Calculated properties

* Au-Al-Sn compound Au₂Al₃Sn [R3̄m, #166]: r²SCAN mean atomic volume 20 Å³/atom
* Co3Ga [P63/mmc], (10-10) surface: r²SCAN electron work function 4.7 eV